We ran PET-MAD-S 1.6 (machine-learned potential) on Au2 Cs2 S4 Ti1 (C222, no. 21) and found that its isotropic shear modulus μ (Hill approximation) is 18.80 GPa, its polycrystalline Young's modulus (Hill) is 46.83 GPa, its max. Γ phonon freq. (computed cell) is 381.1 cm^-1, its Hill-averaged Poisson ratio is 0.245, its longitudinal sound velocity v$_l$ (polycrystalline) is 3.132 km s⁻¹ and its polycrystalline shear wave velocity is 1.820 km s⁻¹. We ran r²SCAN on Al2 Ir1 (C2/m, no. 12) (with the lattice vectors of Al$_2$Cu) and found that its calculated energy band gap is 0.00 eV. We ran GGA-PBEsol on Ca1 Cd1 Si1 (P4/nmm, no. 129) (with the lattice vectors of CaMgSi) and found that its intrinsic resistivity at 300 K is 52.7 μΩ-cm. When PbGe2Si7 (R3m) is calculated with MS-B86bl, the D(E) averaged from about 0.2 eV below to about 0.2 eV above E$_F$ is 0.101 states/eV per atom. When Al3 Ba3 Ge2 O14 Sb1 (P321, no. 150) is calculated with DD-r2SCANH+SOC, the calculated energy band gap is 7.23 eV. We ran r²SCAN on Cd1 Ge1 P1 Sb1 (I2$_1$2$_1$2$_1$, no. 24) (remark: doubtful: the gap is so narrow that the bands may be inverted) and found that its electron effective mass is 0.03 m_0. We ran HSE on Ge1 La2 Ni2 Si1 (P$\bar{6}$m2, no. 187) and found that its D(E) averaged from about 0.2 eV below to about 0.2 eV above E$_F$ is 0.616 states/eV per atom. When Cu4 In1 Mg1 (F$\bar{4}$3m, no. 216) is calculated with MS-B86bl, the volume is 14.3 Å^3/atom. We ran HSE on As4 Ga5 Sb1 (R3m, no. 160) (at 6 GPa) and found that its calculated direct gap E$_g$,dir is 0.843 eV. When TiRhCuPb (F-43m) is calculated with HSE, the heat of formation is -0.32 eV/atom. We ran HSE on GaSbNP (P3m1) and found that its heat of formation is 0.18 eV/atom. When Ag2 K1 Rb1 Se2 (P4mm, no. 99) is calculated with r²SCAN (remark: without LO-TO splitting), the highest phonon wavenumber at q = 0 (without LO–TO splitting) is 138 cm^-1.